{"formula": "interstitial Co in Si-rich a-SiN:H (13 at.% H)", "case": "q = +3, E_F = E_g/2 above the VBM, average of the lowest-energy sites of all cells", "xc": "DD-PBE0 on r2SCAN geometries", "remark": "not checked against measurements; the glass is a bond-switching model; charge or spin leaves the guest in some cells; an electronic state is unsure; this method may prefer other sites", "incorporation energy relative to an isolated Co atom [eV]": 1.33}
{"formula": "MoC (molybdenum carbide)", "sg": "P-6m2, No. 187", "case": "carbon-site indium, rich limits from the elemental reference phases or the onset of spontaneous vacancy formation, neglecting secondary compound phases", "xc": "r2SCAN", "remark": "not checked against measurements", "dissolution energy of In from bulk In (Mo-rich) [eV]": 8.92, "dissolution energy of In from bulk In (C-rich) [eV]": 9.35}
{"formula": "a-La2Si2O7", "case": "one Kr atom, most stable site in a single supercell, center 1.35 Å from the nearest unperturbed host atom, shortest guest–host distance d(Kr–O) = 3.02 Å", "xc": "PBE0-D3(BJ) on r2SCAN+rVV10 geometries", "remark": "not checked against measurements; a learned potential made the glass; bonds of the glass change; counted from a lower form of the glass", "solution energy (relative to the free gas, negative if bound) [eV]": 0.40}
{"formula": "RhSi", "sg": "Pnma", "case": "Co on Si's site, rich limits set by the pure elements or spontaneous vacancies, ignoring other compounds", "xc": "r2SCAN", "remark": "not checked against measurements", "dissolution energy of Co from bulk Co (Rh-rich) [eV]": 1.06, "dissolution energy of Co from bulk Co (Si-rich) [eV]": 2.75}
{"formula": "Ni3Si (nickel silicide)", "sg": "Pm-3m, No. 221", "case": "nickel-site yttrium, rich limits from the elemental reference phases or the onset of spontaneous vacancy formation, neglecting secondary compound phases", "xc": "RPBE on r2SCAN geometries", "remark": "not checked against measurements", "dissolution energy of Y from bulk Y (Ni-rich) [eV]": 1.96, "dissolution energy of Y from bulk Y (Si-rich) [eV]": 1.39}
{"formula": "TiSi2 (titanium silicide)", "sg": "Cmcm, No. 63", "case": "tin at an interstitial site", "xc": "r2SCAN", "remark": "not checked against measurements; it pushes an atom of Si off its site", "solution energy of Sn relative to bulk Sn [eV]": 5.93}
{"formula": "Nb-Al compound NbAl3", "sg": "I4/mmm, No. 139", "case": "aluminum-site lanthanum, lowest of the nonequivalent sites, elemental-reference or zero-vacancy-energy bounds for the rich limits, equilibrium with other compounds disregarded", "xc": "PBEsol on r2SCAN geometries", "remark": "not checked against measurements", "dissolution energy of La from bulk La (Nb-rich) [eV]": 2.40, "dissolution energy of La from bulk La (Al-rich) [eV]": 2.97}
{"formula": "Ni2Al3", "sg": "P-3m1", "case": "interstitial F, most stable site, F next to 2 Al, host Ni displaced off the lattice sites, F taken from HF with release of H2", "xc": "RPBE on rescaled r2SCAN geometries", "remark": "not checked against measurements", "solution energy without ZPE correction [eV]": 0.56, "solution energy including r2SCAN zero-point energy [eV]": 0.51}
{"formula": "Ag", "sg": "Fm-3m", "case": "K on Ag's site", "xc": "r2SCAN", "remark": "not checked against measurements", "solution energy of K relative to bulk K [eV]": 1.39}
{"formula": "MoP", "sg": "P-6m2", "case": "interstitial Fe", "xc": "optB86b-vdW on r2SCAN geometries", "remark": "not checked against measurements", "solution energy of Fe relative to bulk Fe [eV]": 3.01}
{"formula": "Pd2Si", "sg": "P-62m", "case": "Sn on Pd's site, the lowest of the inequivalent sites", "xc": "optB86b-vdW on r2SCAN geometries", "remark": "not checked against measurements", "solution energy of Sn relative to bulk Sn and bulk Pd [eV]": 1.49}
{"formula": "added Be atom in a-Ru37Ta37N26", "case": "starting positions at the largest voids, after relaxation, mean over sites", "xc": "RPBE on r2SCAN geometries", "remark": "not checked against measurements; a learned potential made the glass", "solution energy relative to bulk Be [eV]": -0.25}
{"formula": "NbB2 (niobium boride)", "sg": "P6/mmm, No. 191", "case": "manganese at an interstitial site", "xc": "PBEsol on r2SCAN geometries", "remark": "not checked against measurements; it pushes an atom of B off its site", "solution energy of Mn relative to bulk Mn [eV]": 5.77}
{"formula": "Mo3Si", "sg": "Pm-3n", "case": "Rh on Si's site, rich limits set by the pure elements or spontaneous vacancies, ignoring other compounds", "xc": "PBEsol on r2SCAN geometries", "remark": "not checked against measurements", "dissolution energy of Rh from bulk Rh (Mo-rich) [eV]": -0.07, "dissolution energy of Rh from bulk Rh (Si-rich) [eV]": 1.41}
{"formula": "WC (tungsten carbide)", "sg": "P-6m2, No. 187", "case": "chlorine at an interstitial site, lowest-energy site, Cl kicks out C and occupies its site, Cl coordinated by 6 W and 9 C, host C displaced off-lattice, Cl referenced to HCl with H2 as by-product", "xc": "r2SCAN", "remark": "not checked against measurements; the small cell strains the interstitial, raising its energy", "solution energy without ZPE correction [eV]": 9.54, "E_sol (with ZPE) [eV]": 9.57}
{"formula": "VN (vanadium nitride)", "sg": "P-6m2, No. 187", "case": "vanadium-site osmium, rich limits from the elemental reference phases or the onset of spontaneous vacancy formation, neglecting secondary compound phases", "xc": "PBEsol on r2SCAN geometries", "remark": "not checked against measurements", "dissolution energy of Os from bulk Os (V-rich) [eV]": 3.68, "dissolution energy of Os from bulk Os (N-rich) [eV]": 0.92}
{"formula": "Ti5Si3", "sg": "P63/mcm", "case": "interstitial Ar, most stable site, Ar next to 6 Ti, Ar taken from Ar gas", "xc": "r2SCAN", "remark": "not checked against measurements", "solution energy without ZPE correction [eV]": 4.86, "E_sol (with ZPE) [eV]": 4.90}
{"formula": "HfC (hafnium carbide)", "sg": "Fm-3m, No. 225", "case": "chlorine trapped by the hafnium vacancy, Cl at Hf vacancy, 5 Hf and 5 C neighbours, host C displaced off lattice sites, vacancy formation included, Cl2 gas and elemental Hf references", "xc": "PBEsol on rescaled r2SCAN geometries", "remark": "not checked against measurements", "solution energy without ZPE correction [eV]": 6.94, "solution energy including r2SCAN zero-point energy [eV]": 6.98}
{"formula": "TaSi2 (tantalum silicide)", "sg": "P6222, No. 180", "case": "tantalum-site chromium, rich limits from the elemental reference phases or the onset of spontaneous vacancy formation, neglecting secondary compound phases", "xc": "RPBE on r2SCAN geometries", "remark": "not checked against measurements", "dissolution energy of Cr from bulk Cr (Ta-rich) [eV]": 1.03, "dissolution energy of Cr from bulk Cr (Si-rich) [eV]": -0.30}
{"formula": "added In atom in a-WSi2", "case": "starting positions at the largest voids, after relaxation, mean over sites", "xc": "r2SCAN", "remark": "not checked against measurements; a learned potential made the glass", "solution energy relative to bulk In [eV]": 1.24}
{"formula": "amorphous SiOₓ with x = 1.75 (modelled as Si40O70)", "case": "one He atom, at one cell's lowest site, centred 3.16 Å from the nearest atom of the undisturbed glass, closest contact He to O 3.15 Å", "xc": "PBE0-D3(BJ) on r2SCAN+rVV10 geometries", "remark": "not checked against measurements; the glass is a bond-switching model", "solution energy (relative to the free gas, negative if bound) [eV]": -0.04}
{"formula": "TaC (tantalum carbide)", "sg": "Fm-3m, No. 225", "case": "carbon-site cadmium, rich limits from the elemental reference phases or the onset of spontaneous vacancy formation, neglecting secondary compound phases", "xc": "RPBE on r2SCAN geometries", "remark": "not checked against measurements", "dissolution energy of Cd from bulk Cd (Ta-rich) [eV]": 7.06, "dissolution energy of Cd from bulk Cd (C-rich) [eV]": 7.47}
{"formula": "added W atom in a-Si3N4", "case": "q = +3, E_F = E_g/2 above the VBM, average of the lowest-energy sites of all cells", "xc": "r2SCAN+rVV10 on r2SCAN geometries", "remark": "not checked against measurements; a learned potential made the glass; the guest binds to a flaw of the glass in some cells; the glass settled further in some cells", "solution energy relative to bulk W [eV]": 5.08, "incorporation energy relative to an isolated W atom [eV]": -3.28}
{"formula": "TaN (tantalum nitride)", "sg": "P-62m, No. 189", "case": "argon trapped by the tantalum vacancy, Ar–vacancy complex on the most favourable inequivalent Ta site, first shell 3 N and 1 Ta, with vacancy formation, Ar drawn from the gas phase, Ta reservoir the pure element", "xc": "PBEsol on rescaled r2SCAN geometries", "remark": "not checked against measurements", "solution energy without ZPE correction [eV]": 8.69, "solution energy including r2SCAN zero-point energy [eV]": 8.74}
{"formula": "IrSi (iridium silicide)", "sg": "Pnma, No. 62", "case": "tin at an interstitial site", "xc": "PBEsol on r2SCAN geometries", "remark": "not checked against measurements; it pushes an atom of Si off its site", "solution energy of Sn relative to bulk Sn [eV]": 2.99}
{"formula": "added Ni atom in a-As2Se3", "case": "q = -1, E_F = E_g/2 above the VBM, average of the lowest-energy sites of all cells", "xc": "r2SCAN", "remark": "not checked against measurements; a learned potential made the glass; the guest binds to a flaw of the glass in some cells", "solution energy relative to bulk Ni [eV]": -0.10, "incorporation energy relative to an isolated Ni atom [eV]": -4.70}
{"formula": "RuSi (ruthenium silicide)", "sg": "Pm-3m, No. 221", "case": "silicon-site calcium, rich limits from the elemental reference phases or the onset of spontaneous vacancy formation, neglecting secondary compound phases", "xc": "RPBE on r2SCAN geometries", "remark": "not checked against measurements; may not be converged with the cell's size", "dissolution energy of Ca from bulk Ca (Ru-rich) [eV]": 1.06, "dissolution energy of Ca from bulk Ca (Si-rich) [eV]": 1.53}
{"formula": "Ti2AlN (titanium aluminum nitride)", "sg": "P63/mmc, No. 194", "case": "carbon at an interstitial site, most stable site, C takes a site of N and pushes that atom out, C next to 6 Ti, host N displaced off the lattice sites, C taken from diamond", "xc": "RPBE on rescaled r2SCAN geometries", "remark": "not checked against measurements; the lowest interstitial has a host atom off its site, which may take a high barrier to reach; in the undisturbed crystal it would dissolve less, bind to vacancies more strongly and perhaps move faster", "solution energy without ZPE correction [eV]": 0.45}
{"formula": "an extra W atom in amorphous GeSe", "case": "charge +2, Fermi level at mid-gap, mean over cells' lowest sites", "xc": "DD-PBE0 on r2SCAN geometries", "remark": "not checked against measurements; a learned potential made the glass; charge or spin leaves the guest in some cells; an electronic state is unsure", "incorporation energy relative to an isolated W atom [eV]": -6.49}
{"formula": "added Co atom in a-Ta3N5", "case": "q = +3, E_F = E_g/2 above the VBM, average of the lowest-energy sites of all cells", "xc": "r2SCAN+rVV10 on r2SCAN geometries", "remark": "not checked against measurements; a learned potential made the glass; the glass settled further in some cells", "solution energy relative to bulk Co [eV]": -0.84, "incorporation energy relative to an isolated Co atom [eV]": -5.73}
{"formula": "TiSi (titanium silicide)", "sg": "Pnma, No. 62", "case": "titanium-site niobium, rich limits from the elemental reference phases or the onset of spontaneous vacancy formation, neglecting secondary compound phases", "xc": "r2SCAN", "remark": "not checked against measurements", "dissolution energy of Nb from bulk Nb (Ti-rich) [eV]": 0.25, "dissolution energy of Nb from bulk Nb (Si-rich) [eV]": -1.36}
{"formula": "TiC", "sg": "Fm-3m", "case": "Cd on Ti's site, rich limits set by the pure elements or spontaneous vacancies, ignoring other compounds", "xc": "RPBE on r2SCAN geometries", "remark": "not checked against measurements", "dissolution energy of Cd from bulk Cd (Ti-rich) [eV]": 6.43, "dissolution energy of Cd from bulk Cd (C-rich) [eV]": 5.93}